[ωB97M-V/SMD//B3LYP-D4] breaking of the Si-C bond by H2O attack on Si(CH3)(OH)2-CH3 (a molecular model of low-k organosilicate) in aqueous media, 3 further explicit H2O molecules, in water alone, dissociative path (remark: this method missed its lab check): ΔE_elec of the reactant complex vs. separated reactants = -36.4 kJ/mol, electronic energy of the first transition state relative to the separated reactants (Si-C breaks and 3 H transfers) = 157.6 kJ/mol, electronic energy of the intermediate relative to the separated reactants (with the bond broken and nothing in its place) = 76.9 kJ/mol, electronic energy change from the isolated reactants to the product complex = -123.4 kJ/mol
[ωB97M-V/SMD//B3LYP-D4] oxidation of Si(SiH3)2F-SiH3 (a cluster analogue of silicon) at its Si-Si linkage by H2O2 plus HCl in aqueous media, microsolvated by 3 additional waters, 1 M etchant with its components preassociated, oxidation in a single step (remark: this method missed its lab check): ΔE_elec of the reactant complex vs. separated reactants = -47.7 kJ/mol, electronic energy of the transition state relative to the separated reactants (2 Si-O bonds form, Si-Si breaks, O-O breaks and 2 H transfers) = 46.9 kJ/mol, electronic energy change from the isolated reactants to the product complex = -570.1 kJ/mol
[ωB97M-V/SMD//B3LYP-D4] aqueous H2O2 oxidation of the Si-C bond in a Si(OH)F2-CH3 cluster representing low-k SiCOH, stepwise oxidation mechanism, 3 additional explicit waters, etchant concentration 1 mol/L (remark: this method missed its lab check): ΔE_elec of the reactant complex vs. separated reactants = -31.3 kJ/mol, electronic energy of the first transition state (Si–O bond formation with hydrogen transfer) with respect to the isolated reactants = 0.7 kJ/mol, relative electronic energy of the adduct intermediate (separated reactants set to zero) = 0.2 kJ/mol, electronic energy change from the isolated reactants to the product complex = -369.9 kJ/mol
[ωB97M-V/SMD//B3LYP-D4] aqueous oxidation of the Si-Sb bond of SiH2(OH)-SbH2 (a cluster model of antimony-doped silicon) by H2O2 with HF, microsolvated by 3 additional waters, 1 M etchant with its components preassociated, oxidation in a single step (remark: this method missed its lab check): ΔE_elec of the reactant complex vs. separated reactants = -31.3 kJ/mol, electronic energy of the transition state relative to the separated reactants (Si-O forms, Sb-O forms, Si-Sb breaks, O-O breaks and 3 H transfers) = 34.5 kJ/mol, electronic energy change from the isolated reactants to the product complex = -489.3 kJ/mol
[ωB97M-V/SMD//B3LYP-D4] the aqueous cleavage of the Si-O bond of SiF3-OTi(OH)3 (a cluster model of a silicate of Ti) by acid hydrolysis with H3O⁺, 3 further explicit waters, etchant at 1 mol/L, associative path (remark: this method missed its lab check; includes the metal's uptake of water; the metal may hold too few waters; forms with a further bridge, which can be much lower, were left out): ΔE_elec of the reactant complex vs. separated reactants = -92.3 kJ/mol, relative electronic energy of TS1 (Si–O bond forming, separated reactants = 0) = -74.7 kJ/mol, electronic energy of INT1 (adduct) relative to the isolated reactants = -80.1 kJ/mol, ΔE(TS2, H transfer) relative to separated reactants = -67.0 kJ/mol, electronic energy of the addition intermediate Int2 relative to the separated-reactant asymptote = -90.4 kJ/mol, electronic energy of TS3 (Si-O bond cleavage) relative to the separated reactants = -48.1 kJ/mol